Calculated properties

formula & symmetry & case & functional & remark & result & measured \\
\hline
Sr2Ru3O8 & C2/m & - & MACE-MPA-0 (machine-learned potential) & - & average volume per atom 14.1 A^3/atom & - \\
Pu$_2$Pt & Pnma & (001) surface plane, film thickness 13.8 Å & DFT (PBEsol) & - & surface energy γ 1.21 J m⁻² & - \\
ScPd$_6$Ga$_2$ & C2/m & (010) surface plane, film thickness 9.0 Å & rev-vdW-DF2 & doubtful: it includes the strain energy of another functional's geometry & surface energy γ 1.33 J m⁻² & - \\
Fe$_4$PdPtB$_4$ & P4/m & - & r2SCAN meta-GGA & - & DOS within ~0.4 eV of E$_F$ 0.559 states/eV per atom; spin polarization P close to the Fermi level -43.66 %; isotropic shear modulus μ (Hill approximation) 105.8 GPa; modulus of elasticity (Hill average) 272.6 GPa; max. atomic spin moment m$_s$ 2.649 μB; mixing energy relative to Fe$_2$PdB$_2$ and Fe$_2$PtB$_2$ in the P4/mbm structure 1.796 meV atom⁻¹ & - \\
rock-salt GaN & Fm-3m & Mo substituting for Ga, 1 in 27 & HISS & - & calculated energy gap between occupied and unoccupied states 1.923 eV; net spin magnetization integrated over the cell 3 μB; max. atomic spin moment m$_s$ 1.974 μB & - \\
ordered Hg$_{0.25}$Zn$_{0.25}$Cd$_{0.5}$S & Amm2 & - & WC & - & isotropic shear modulus μ (Hill approximation) 17.02 GPa; modulus of elasticity (Hill average) 47.29 GPa; maximum zone-centre vibrational frequency of the computational cell 325.6 1/cm; mixing energy relative to HgZn$_3$S$_4$ and HgCd$_3$S$_4$ in the Amm2 structure 12.10 meV atom⁻¹; VRH Poisson's ratio 0.389; isotropic aggregate V$_P$ 4.113 km s⁻¹ & - \\
Sr$_2$ZnO$_2$I$_2$ & I4/mmm & freestanding sheet, 3-layer stack & HSE06+D3 & - & calculated bandgap 3.09 eV & - \\
21R-silicon carbide & - & - & r2SCAN meta-GGA & - & enthalpy of formation -0.36 eV/atom & SiC (phase not stated): formation enthalpy = -15 kcal/mol (298 K) \\
LaPt$_4$Zn$_6$ & P-6m2 & neutral platinum monovacancy (V$_\text{Pt}$) (10-fold site), 33-atom supercell, referenced to the pure elements & DFT (PBEsol) & - & E$_f$ 1.98 eV & - \\
Zr$_4$IrPt & P4/mcc & (101) surface plane, film thickness 8.4 Å & PET-MAD-S 1.6 (machine-learned potential) & - & surface energy γ 1.81 J m⁻² & - \\
SnGe$_6$ & Imm2 & germanium-site aluminum (Al$_\text{Ge}$) (site 2 of 7), 1-in-24 replacement & r2SCAN meta-GGA & - & DOS within ~0.4 eV of E$_F$ 0.132 states/eV per atom & - \\
BaCa$_2$PSb & P4mm & - & AM05 & - & average volume per atom 37.4 A^3/atom & - \\
Mg$_3$SeS$_2$ & Pm & - & MS1 & - & directionally averaged hole effective mass (harmonic mean) 0.874 mₑ; mixing energy relative to MgSe and MgS in the R3m structure 8.490 meV atom⁻¹ & - \\
CsPbTlBr6 & P312 & - & DFT (PBEsol) & - & enthalpy of formation -1.06 eV/atom & - \\
Ni2B & Pnma & neutral O interstitial, 24-atom cell & r²SCAN+rVV10 & - & DOS within ~0.4 eV of E$_F$ 0.467 states/eV per atom & - \\
La8Al2Sb2Se3S & C2/m & - & HSE06 hybrid DFT & - & average volume per atom 30.7 A^3/atom & - \\